Calculated properties

Formula & Symmetry & Method & Result \\
\hline
Y4Ga12Al & Im-3m & r2SCAN & Al 3p electron count per atom (filled states) 2.1; centre of gravity of the occupied Al 3p states with respect to the Fermi energy -4.15 eV \\
HfRu3Al2 & P4/mmm & r2SCAN & Hf 5d electron count per atom (filled states) 2.8; centre of gravity of the occupied Hf 5d states with respect to the Fermi energy -2.67 eV; Ru 4d electron count per atom (filled states) 7.5; centre of gravity of the occupied Ru 4d states with respect to the Fermi energy -2.10 eV; Al 3p electron count per atom (filled states) 2.0; centre of gravity of the occupied Al 3p states with respect to the Fermi energy -3.48 eV \\
Ca2Hg & Pnma & r2SCAN & Hg 5d electron count per atom (filled states) 10; centre of gravity of the occupied Hg 5d states with respect to the Fermi energy -7.60 eV \\
YCuAuGe2 & I-4m2 & r2SCAN & Y 4d electron count per atom (filled states) 2.1; centre of gravity of the occupied Y 4d states with respect to the Fermi energy -2.87 eV; Cu 3d electron count per atom (filled states) 9.7; centre of gravity of the occupied Cu 3d states with respect to the Fermi energy -3.37 eV; Au 5d electron count per atom (filled states) 9.6; centre of gravity of the occupied Au 5d states with respect to the Fermi energy -5.82 eV \\
Ni2Cu & I4/mmm & r2SCAN & Ni 3d electron count per atom (filled states) 8.8; centre of gravity of the occupied Ni 3d states with respect to the Fermi energy -2.15 eV; Cu 3d electron count per atom (filled states) 9.8; centre of gravity of the occupied Cu 3d states with respect to the Fermi energy -2.97 eV \\
KInSiSe2S & C2/m & r2SCAN+rVV10 & K 3p electron count per atom (filled states) 6.0; occupied K 3p band center relative to the valence band maximum -14.17 eV; In 5s electron count per atom (filled states) 1.8; occupied In 5s band center relative to the valence band maximum -3.07 eV; In 5p electron count per atom (filled states) 1.1; Si 3p electron count per atom (filled states) 2.2 \\
Zr2NH2 & P-3m1 & r2SCAN & Zr 4d electron count per atom (filled states) 2.8; centre of gravity of the occupied Zr 4d states with respect to the Fermi energy -3.94 eV; N 2p electron count per atom (filled states) 4.1; centre of gravity of the occupied N 2p states with respect to the Fermi energy -5.44 eV; H 1s electron count per atom (filled states) 1.1; centre of gravity of the occupied H 1s states with respect to the Fermi energy -6.76 eV \\
GeOsS & Pmn21 & r2SCAN & Ge 4s electron count per atom (filled states) 1.5; occupied Ge 4s band center relative to the valence band maximum -8.35 eV; Ge 4p electron count per atom (filled states) 2.5; occupied Ge 4p band center relative to the valence band maximum -3.62 eV; Os 5d electron count per atom (filled states) 7.0; occupied Os 5d band center relative to the valence band maximum -2.56 eV \\
Ba2MgPt2In3 & Cm & r2SCAN & Ba 5p electron count per atom (filled states) 6.0; centre of gravity of the occupied Ba 5p states with respect to the Fermi energy -13.86 eV; Pt 5d electron count per atom (filled states) 9.2; centre of gravity of the occupied Pt 5d states with respect to the Fermi energy -3.13 eV; In 5s electron count per atom (filled states) 1.4; centre of gravity of the occupied In 5s states with respect to the Fermi energy -5.48 eV \\
KLiThTe3 & P21/m & r2SCAN+rVV10 & K 3p electron count per atom (filled states) 6.0; occupied K 3p band center relative to the valence band maximum -13.52 eV; Th 6d electron count per atom (filled states) 2.4; Th 5f electron count per atom (filled states) 0.6; occupied Th 5f band center relative to the valence band maximum -0.81 eV; Te 5s electron count per atom (filled states) 1.7 \\
Rh4Zn2SnSi & P4/mmm & r2SCAN & Sn 5p electron count per atom (filled states) 2.9; centre of gravity of the occupied Sn 5p states with respect to the Fermi energy -4.58 eV; Si 3p electron count per atom (filled states) 2.8; centre of gravity of the occupied Si 3p states with respect to the Fermi energy -4.87 eV \\
Y3RuIn3Si2 & P-62m & r2SCAN & In 5p electron count per atom (filled states) 2.1; centre of gravity of the occupied In 5p states with respect to the Fermi energy -3.20 eV; Si 3p electron count per atom (filled states) 3.1; centre of gravity of the occupied Si 3p states with respect to the Fermi energy -2.72 eV \\
Cs2IrF6 (caesium hexafluoroiridate(IV)) & P-3m1 & r2SCAN & Cs 5p electron count per atom (filled states) 6.0; occupied Cs 5p band center relative to the valence band maximum -6.83 eV; Ir 5d electron count per atom (filled states) 6.4; occupied Ir 5d band center relative to the valence band maximum -3.25 eV; F 2p electron count per atom (filled states) 5.6; occupied F 2p band center relative to the valence band maximum -4.35 eV \\
CaRh2GaSi & P4/nmm & r2SCAN & Rh 4d electron count per atom (filled states) 8.5; centre of gravity of the occupied Rh 4d states with respect to the Fermi energy -2.98 eV; Ga 4s electron count per atom (filled states) 1.2; centre of gravity of the occupied Ga 4s states with respect to the Fermi energy -6.88 eV; Ga 4p electron count per atom (filled states) 2.2; centre of gravity of the occupied Ga 4p states with respect to the Fermi energy -3.44 eV \\
Mn2Pt5In & Pbam & r2SCAN & Mn 3d electron count per atom (filled states) 5.4; centre of gravity of the occupied Mn 3d states with respect to the Fermi energy -3.14 eV; Pt 5d electron count per atom (filled states) 9.1; centre of gravity of the occupied Pt 5d states with respect to the Fermi energy -3.34 eV; In 5s electron count per atom (filled states) 1.2; centre of gravity of the occupied In 5s states with respect to the Fermi energy -7.10 eV \\
KLaTiS4 & P21/m & r2SCAN+rVV10 & S 3p electron count per atom (filled states) 4.7; occupied S 3p band center relative to the valence band maximum -1.63 eV \\
Li8TcO6 & R-3 & r2SCAN & Tc 4d electron count per atom (filled states) 4.8; occupied Tc 4d band center relative to the valence band maximum -3.33 eV; O 2p electron count per atom (filled states) 5.3; occupied O 2p band center relative to the valence band maximum -3.30 eV \\
Ca2Y3NpN6 & C2/m & r2SCAN & N 2p electron count per atom (filled states) 4.2; occupied N 2p band center relative to the valence band maximum -2.35 eV \\
PtTe2 & P63mc & r2SCAN+rVV10 & Pt 5d electron count per atom (filled states) 8.7; centre of gravity of the occupied Pt 5d states with respect to the Fermi energy -4.47 eV; Te 5s electron count per atom (filled states) 1.9; centre of gravity of the occupied Te 5s states with respect to the Fermi energy -12.07 eV; Te 5p electron count per atom (filled states) 4.1; centre of gravity of the occupied Te 5p states with respect to the Fermi energy -3.83 eV \\
Nd2RhSi3 & P6/mmm & r2SCAN & Nd 5d electron count per atom (filled states) 2.2; centre of gravity of the occupied Nd 5d states with respect to the Fermi energy -2.42 eV; Rh 4d electron count per atom (filled states) 8.4; centre of gravity of the occupied Rh 4d states with respect to the Fermi energy -2.56 eV; Si 3p electron count per atom (filled states) 2.9; centre of gravity of the occupied Si 3p states with respect to the Fermi energy -3.15 eV \\
Ni2I3Cl & C2/m & r2SCAN+U+rVV10 & Ni 3d electron count per atom (filled states) 8.4; occupied Ni 3d band center relative to the valence band maximum -4.02 eV; I 5p electron count per atom (filled states) 5.4; occupied I 5p band center relative to the valence band maximum -2.31 eV; Cl 3p electron count per atom (filled states) 5.6; occupied Cl 3p band center relative to the valence band maximum -3.46 eV \\
GdPaO4 & R-3m & r2SCAN & Pa 5f electron count per atom (filled states) 1.5; occupied Pa 5f band center relative to the valence band maximum -1.54 eV; O 2p electron count per atom (filled states) 4.7; occupied O 2p band center relative to the valence band maximum -1.87 eV \\
KSnBrF2 & P21/m & r2SCAN+rVV10 & Br 4p electron count per atom (filled states) 5.6; occupied Br 4p band center relative to the valence band maximum -1.29 eV; F 2p electron count per atom (filled states) 5.6; occupied F 2p band center relative to the valence band maximum -4.27 eV \\
PdTeSe4 & C2/m & r2SCAN+rVV10 & Se 4p electron count per atom (filled states) 4.2; centre of gravity of the occupied Se 4p states with respect to the Fermi energy -3.54 eV \\
NaScVBr6 & P-31c & r2SCAN+U+rVV10 & Sc 3d electron count per atom (filled states) 1.5; V 3d electron count per atom (filled states) 3.7; occupied V 3d band center relative to the valence band maximum -0.80 eV; Br 4p electron count per atom (filled states) 5.5; occupied Br 4p band center relative to the valence band maximum -2.94 eV \\
La2Re3B7 & Pcca & r2SCAN & La 5d electron count per atom (filled states) 2.0; centre of gravity of the occupied La 5d states with respect to the Fermi energy -3.31 eV; La 4f electron count per atom (filled states) 0.2; centre of gravity of the occupied La 4f states with respect to the Fermi energy -1.96 eV; Re 5d electron count per atom (filled states) 5.8; centre of gravity of the occupied Re 5d states with respect to the Fermi energy -3.37 eV \\
RbTlTe5 & Cm & r2SCAN+rVV10 & Rb 4p electron count per atom (filled states) 6.0; occupied Rb 4p band center relative to the valence band maximum -11.42 eV; Tl 6s electron count per atom (filled states) 1.9; occupied Tl 6s band center relative to the valence band maximum -5.40 eV; Tl 6p electron count per atom (filled states) 1.1; Te 5s electron count per atom (filled states) 1.9 \\
Zr2Ni3 & Cmce & r2SCAN & Zr 4d electron count per atom (filled states) 3.1; centre of gravity of the occupied Zr 4d states with respect to the Fermi energy -2.38 eV; Ni 3d electron count per atom (filled states) 8.8; centre of gravity of the occupied Ni 3d states with respect to the Fermi energy -2.38 eV \\
Y3Pd3Al & Cmcm & r2SCAN & Y 4d electron count per atom (filled states) 1.9; centre of gravity of the occupied Y 4d states with respect to the Fermi energy -2.18 eV; Pd 4d electron count per atom (filled states) 9.3; centre of gravity of the occupied Pd 4d states with respect to the Fermi energy -3.61 eV; Al 3p electron count per atom (filled states) 2.4; centre of gravity of the occupied Al 3p states with respect to the Fermi energy -2.58 eV \\
Rb3KPo2 & P-4m2 & r2SCAN+rVV10 & Rb 4p electron count per atom (filled states) 6.0; occupied Rb 4p band center relative to the valence band maximum -11.02 eV; K 3p electron count per atom (filled states) 6.0; occupied K 3p band center relative to the valence band maximum -13.91 eV; Po 6p electron count per atom (filled states) 5.3; occupied Po 6p band center relative to the valence band maximum -0.27 eV \\
YGa2Al & Cmcm & r2SCAN & Y 4d electron count per atom (filled states) 2.2; centre of gravity of the occupied Y 4d states with respect to the Fermi energy -2.51 eV; Ga 4s electron count per atom (filled states) 1.0; centre of gravity of the occupied Ga 4s states with respect to the Fermi energy -6.92 eV; Ga 4p electron count per atom (filled states) 2.2; centre of gravity of the occupied Ga 4p states with respect to the Fermi energy -3.54 eV \\
C14H10HgN6S2 & C2/c & r2SCAN+rVV10 & H 1s electron count per atom (filled states) 0.7; occupied H 1s band center relative to the valence band maximum -5.73 eV; S 3p electron count per atom (filled states) 4.3; occupied S 3p band center relative to the valence band maximum -2.47 eV \\